In substituting for Cd in MgCdI4 (R-3m) (1 in 4) was studied in LDA (remark: doubtful: the moment doesn't fit the electron count, so bands are partly filled on this k-mesh), where its total spin magnetic moment of the cell equals 0.555 Bohr magnetons and its maximum spin magnetic moment on a single atom equals 0.156 Bohr magnetons. Within PET-OMat-S (machine-learned potential), a substitutional Cu impurity at the Pt site (Cu_Pt) (4-fold site) in MnPt3Si4Sr2 (C222) (substitution level 1/9) is found to have an energy of substitution of 1.59 eV. Within rMS-RPBEl, the (10-10) surface plane of PbSSeSn (R-3m) (film thickness 3.6 Å) (remark: doubtful: it includes the strain energy of another functional's geometry) is found to have an E_surf of 0.27 J/m^2. Within r2SCAN, a substitutional Ga impurity at the Si site (Ga_Si) (site 1 of 2) in P4PdSi3 (I-42m) (substitution level 1/12) is found to have a cell parameter a of 5.242 angstrom, a lattice parameter c of 10.68 angstrom, an average of the 4 shortest interatomic distances from the doping site of 2.324 angstrom and a per-atom volume change ΔV/V0 of 0.832 %. A substitutional Au impurity at the Cu site (Au_Cu) in Al6CuNi3 (P3m1) (substitution level 1/4) was studied in HSE06, where its energy of substitution equals -0.21 eV. A neutral missing Nb atom (V_Nb) in Mo2Nb2Si10Ta (Fmmm) (45-atom cell, μi = μi(pure element)) was studied in HSE06 (remark: doubtful: it includes the strain energy of another functional's geometry), where its formation energy equals 4.89 eV. B2Rh5Sc2Si (P4/mbm) was studied in N12, where its electronic DOS in a window of about ±0.4 eV centered on the Fermi energy equals 0.291 states/eV per atom. Within HSE06, the (11-20) surface of HfTiNi2Si2 (R3m) (4.0 Å film) is found to have a computed direct gap Eg,dir of 0.689 eV. A substitutional Re impurity at the Ni site (Re_Ni) in Ba3NiO4 (R-3c) (substitution level 1/4) was studied in HSE03, where its computed maximum gap around the Fermi energy equals 0.920 eV, its computed highest occupied to lowest unoccupied eigenvalue gap equals 0.566 eV, its total spin magnetic moment of the cell equals 7 Bohr magnetons and its maximum spin magnetic moment on a single atom equals 1.544 Bohr magnetons. Rh2SnTi (I4/mmm) was studied in PBEsol, where its min. optical phonon freq. at Γ (imag. as negative) equals 126.0 cm^-1. ordered YTa0.5Nb0.5N2O (C2) was studied in PBEsol, where its one-third of the trace of the high-frequency dielectric tensor equals 10.52 and its direction-averaged n(0) equals 3.244. Within AM05, the (110) surface plane of AuMgY2 (P4/mmm) (film thickness 7.8 Å) is found to have an electronic DOS in a window of about ±0.2 eV centered on the Fermi energy of 1.082 states/eV per atom. Within PBEsol, a substitutional Cu impurity at the Zr site (Cu_Zr) in AlB2-type B2Zr (12.5% Cu doping) is found to have an electronic DOS in a window of about ±0.4 eV centered on the Fermi energy of 0.169 states/eV per atom. Within SCAN+rVV10, the (110) surface of KNa2P (Fm-3m) (7.6 Å film) is found to have an E_vac − E_VBM of 3.22 eV. A substitutional Fe impurity at the Ga site (Fe_Ga) (site 3 of 8) in ordered GaAs0.875Sb0.125 (Pm) (substitution level 1/16) was studied in PBEsol (remark: doubtful: the moment doesn't fit the electron count, so bands are partly filled on this k-mesh), where its total spin magnetic moment of the cell equals 3.887 Bohr magnetons and its maximum spin magnetic moment on a single atom equals 2.967 Bohr magnetons. Ir5Mo2Pt (Amm2) was studied in revTPSS (remark: doubtful: it includes the strain energy of another functional's geometry), where its alloy formation enthalpy from the P63/mmc parent compounds MoIr3 and MoPt3 equals 29.81 meV atom⁻¹. Within r2SCAN, a substitutional Au impurity at the Ag site (Au_Ag) (next to 4 Ag, 5 Co and 3 Cu) in Ag2Co2Cu3 (Cm) (substitution level 1/10) is found to have an electronic DOS in a window of about ±0.4 eV centered on the Fermi energy of 0.519 states/eV per atom, a spin polarization ratio near the Fermi energy of -50.59 %, a total spin magnetic moment of the cell of 18.44 Bohr magnetons and a maximum spin magnetic moment on a single atom of 1.985 Bohr magnetons. The (11-20) surface plane of FSeY (P63/mmc) (film thickness 7.9 Å) was studied in HISS, where its conduction band minimum below the vacuum level equals 2.97 eV. A neutral missing Ge atom (V_Ge) (site 2 of 6) in CGe6Si6Sn (P1) (28-atom supercell) was studied in HISS, where its electronic DOS in a window of about ±0.4 eV centered on the Fermi energy equals 0.097 states/eV per atom. Within PBEsol, a substitutional In impurity at the Si site (In_Si) in wurtz-stannite Cu2FeS4Si (substitution level 1/4) is found to have an energy of substitution of 0.62 eV. Within HISS+SOC, BaCaSi (Pnma) is found to have a computed direct gap Eg,dir of 0.833 eV. GeMn2 (P-62m) was studied in r2SCAN, where its min. optical phonon freq. at Γ (imag. as negative) equals 120.2 cm^-1. Within r2SCAN+SOC, a substitutional Ga impurity at the Al site (Ga_Al) (site 1 of 6) in Al6Cu3Rh (P3m1) (substitution level 1/18) is found to have an electronic DOS in a window of about ±0.4 eV centered on the Fermi energy of 0.179 states/eV per atom. An ultrathin sheet of ordered WS1.5Te0.5 (P2/m) (3-layer) was studied in r2SCAN+D3(BJ)-ATM+SOC, where its computed direct gap Eg,dir equals 1.322 eV. Ag substituting for Cu in Pt7Cu2 (P-31m) (1 in 6) was studied in TM, where its electronic DOS in a window of about ±0.4 eV centered on the Fermi energy equals 1.087 states/eV per atom. A neutral missing Ti atom (V_Ti) (next to 12 Ti) in AlTi7 (Fm-3m) (supercell size: 32 atoms, chemical potential limit: Al-rich) was studied in HSE06 (remark: doubtful: it includes the strain energy of another functional's geometry), where its formation energy equals 1.83 eV. Within HISS, the (11-20) surface plane of HLaO (R-3m) (film thickness 4.0 Å) is found to have a computed band gap Eg of 4.68 eV. Within AM05, a neutral Sn vacancy (site 3 of 3) in Ni2InSn (Pmm2) (24-atom cell, from the pure elements) (remark: doubtful: it includes the strain energy of another functional's geometry) is found to have a formation energy of 2.10 eV. A neutral missing Fe atom (V_Fe) in CoFePd2 (I4/mmm) (32-atom cell, μi = μi(pure element)) was studied in MACE-MPA-0 (machine-learned potential), where its formation energy equals 1.46 eV. Within SevenNet-l3i5 (machine-learned potential), the (010) surface plane of InMgNi (Pnma) (film thickness 8.6 Å) is found to have an E_surf of 0.70 J/m^2. Neutral interstitial Sb (Sb_i) in Ba5Sb3 (P63/mcm) (32-atom supercell) was studied in PBEsol, where its electronic DOS in a window of about ±0.4 eV centered on the Fermi energy equals 0.345 states/eV per atom. The (11-20) surface of Ba4PdCuZn2 (P-6m2) (8.9 Å film) was studied in r2SCAN, where its electron work function equals 2.47 eV.